Calculated properties

Within DFT-r2SCAN, NaVCl6 [C2/c] is found to have an electronic permittivity by r2SCAN of 5.91.
Within r2SCAN+U, Mn₂GeO₄ [No. 227] is found to have a density of 5.22 g/cm³ and an energy above competing phases of 6 meV/atom. Experiment gives Mn2GeO4 (high-pressure form, orthorhombic, Pbam) a density of 5.69 g/cm³ (X-ray density, X-ray diffraction).